Computed values

Formula, Space group, Case, Theory, Remark, Isotropic ¹¹⁵In hyperfine coupling a [MHz], Axial ¹¹⁵In hyperfine coupling b (A∥ = a + 2b) [MHz]
c-In₂O₃, -, "O monovacancy (V(O)), charge +1, spin 1/2, about C1 symmetry, nucleus: In with 6 O at 2.17 to 2.28 Å, 3.36 Å from the atom with the most spin", HSE06, probably depends on the cell's size; the isotropic part lacks core polarization, 168, 0.63
monoclinic ZnGaInO₄, "P2/m, no. 10", "N–vacancy defect pair (N(O)–V(O)), Ga and Zn ordered in rows, charge 0, spin 1/2, on the O site with 2 Ga and 2 Zn at a mean 1.99 Å and the O site with 2 Ga and 2 Zn at a mean 2.03 Å, about C1 symmetry, nucleus: In with 6 O at 2.14 to 2.22 Å, 3.6 Å from the atom with the most spin", DD-PBE0 on HSE06 geometries, this charge is never the stable one; the isotropic part lacks core polarization, 66.7, 1.87
zincblende InP, "F4̄3m, no. 216", "In monovacancy (V(In)), charge -2, spin 1/2, about C3v symmetry, nucleus: In with 4 P at 2.56 Å, 4.79 Å from the atom with the most spin, mean of 3 alike", DD-PBE0 on HSE06 geometries, the isotropic part lacks core polarization, -13.5, -0.34